First-principles data

At the r²SCAN+rVV10 level, Pca2₁ Hf0.5Zr0.5O2 with Sc on 6.25% and Ta on 6.25% of the cation sites (zero external stress, random alloy modelled by one Hf14Zr14Sc2Ta2O64 SQS) (remark: not checked against measurements) shows an arithmetic mean of the Voigt and Reuss bulk moduli of 216 GPa and an arithmetic mean of the Voigt and Reuss shear moduli of 114 GPa.
According to HSE06 on r²SCAN geometries, an O atom (bonded to 2 In and 1 Ga; 2.69 Å from the defect) at an O vacancy holding two H (charge 0; as two H on metals; the missing O was bonded to 4 In; nearest metals In at 2.2 Å, In at 2.2 Å, In at 2.2 Å, In at 2.3 Å and In at 3.7 Å) in a-In–Ga–Zn–O with cation ratio In:Ga:Zn = 4:1:1 (remark: such values missed their lab check; a learned potential made the glass; includes a lasting rearrangement of the glass) has a ¹⁷O C_Q of 4.96 MHz.
At the DD-RSH-CAM level, interstitial C in CuAu-ordered GaAlAs2 (space group P-4m2) (an ordered alloy) (remark: a lower state may be missing; a charge may not be stable; this method missed its lab check) shows an E(0/−) - E_VBM of 1.30 eV, an E_CBM - E(0/−) of 0.73 eV, an E(−/2−) - E_VBM of 1.51 eV and an E_CBM - E(−/2−) of 0.52 eV.
According to ωB97M-V//ωB97X-D3(BJ), the reaction GeH2FCl(g) + e⁻ → GeH2Cl⁺(g) + F⁻(g) + e⁻ (remark: not checked against measurements) has a 0 K thermochemical threshold energy of 9.96 eV.
At the ωB97X-D3(BJ) level, gaseous Mg(OH)⁻ (singlet, anion of: hydroxomagnesium) shows a ZPE correction of 0.296 eV.
According to HSE06, Os substituting for Si in alpha-quartz SiO2 (charge +1, spin 1/2, about C2 symmetry, nucleus: Si with 4 O at 1.59 to 1.67 Å, 3.18 Å from the atom with the most spin, mean of 2 alike) has a Voronoi spin population of the atom of 0.003 electrons and a d-projected spin magnetization within the atom's PAW sphere of 0.001 electrons.
According to r2SCAN, an O atom (bonded to 1 In and 2 Ga; 3.48 Å from the defect) at interstitial H (charge -1; as a hydroxyl; nearest metals Zn at 2.4 Å, Ga at 2.5 Å, Ga at 2.7 Å, Zn at 2.9 Å and Zn at 2.9 Å) in amorphous InGaZnO4 (remark: not checked against measurements; a learned potential made the glass; it may ionize in a larger cell; metals trap two of the electrons, and in HSE06 such forms are almost never as stable as charge +1; without the cell's charged background, about 0.2 eV higher per unit of positive charge; with the core hole its sign may differ) has an initial-state ΔBE(O 1s) vs. the O mean in the defect-free film of -0.10 eV and an initial-state oxygen 1s core-electron binding energy minus that of the same atom without the defect of -0.20 eV.
According to r2SCAN, an O atom (bonded to 2 In and 1 Zn; to 2 In and 2 Zn without the defect; 3.54 Å from the defect) at interstitial H (charge -1; as a hydroxyl; nearest metals Ga at 2.5 Å, Zn at 2.7 Å, In at 2.8 Å, Ga at 3.4 Å and Zn at 3.6 Å) in a-In–Ga–Zn–O with cation ratio In:Ga:Zn = 1:1:4 (remark: not checked against measurements; a learned potential made the glass; metals trap two of the electrons, and in HSE06 such forms are almost never as stable as charge +1; includes a lasting rearrangement of the glass; without the cell's charged background, about 0.2 eV higher per unit of positive charge; with the core hole its sign may differ) has an initial-state ΔBE(O 1s) vs. the O mean in the defect-free film of -1.10 eV and an initial-state oxygen 1s core-electron binding energy minus that of the same atom without the defect of -1.02 eV.